DFT results

Within LAK, selenium-site arsenic (As_Se) (site 3 of 3) in ordered TaSe1.5Te0.5 (No. 187) (1 out of 18) is found to have a density of states within about 0.4 eV of the Fermi level of 0.679 states/eV per atom.
Within HISS, the (311) surface of CaF2 (Fm-3m) (11.4 Å film) is found to have a calculated band gap of 8.5 eV. In the lab, bulk CaF2 (Fm-3m) shows a band gap of 12.2 eV.
V2CaO6 (No. 12) was studied in DFT-HSE06, where its calculated band gap equals 4.5 eV.
Within DFT-PBEsol, aluminum-site tin (Sn_Al) in cubic Al3Ti (1 out of 24) (remark: doubtful) is found to have a substitution energy of 0.9 eV.
Within WC, blue gold (In2Au) is found to have a density of states within about 0.4 eV of the Fermi level of 0.345 states/eV per atom.
Silicon-site cobalt (Co_Si) in eta-Fe5Si3 (1 out of 12) was studied in PET-OMat-S (machine-learned potential), where its substitution energy equals 1.6 eV.
A (010) slab of Mo8Ti (No. 12) (8.8 Å thin film) was studied in r2SCAN+SOC, where its density of states within about 0.2 eV of the Fermi level equals 0.802 states/eV per atom.
Within DFT-PBEsol, a (010) slab of NiCa2C2 (No. 164) (8.9 Å thin film) is found to have a surface energy of 0.7 J/m2.
A (010) slab of monoclinic FeAsO4 (12.2 Å thin film) was studied in vdW-DF (remark: not the ground state), where its largest spin moment on one atom equals 4.024 μB.
Within HSEsol, titanium-site molybdenum (Mo_Ti) in TiNi (No. 62) (1 out of 16) is found to have a density of states within about 0.4 eV of the Fermi level of 0.541 states/eV per atom.
Within DFT-HSE06, a (100) slab of Ni2Ge3O8 (No. 12) (14.1 Å thin film) is found to have a net magnetic moment of 0.3 μB/atom.
Within HISS, a neutral vacant tellurium site (Vac_Te) (site 2 of 2) in BiCu2LaO2Te2 (No. 99) (32-site supercell) is found to have a calculated widest gap near the Fermi level of 0.711 eV and a calculated gap between filled and empty levels of 0.711 eV.